Simulation summary

At the HISS level, Zr$_3$Ni$_4$Ge$_2$Si$_2$ (Immm) shows an atomic volume of 14 Å³ per atom. At the PBEsol level, LuSbO$_4$ (P2$_1$/c) shows an atomic volume of 12 Å³ per atom.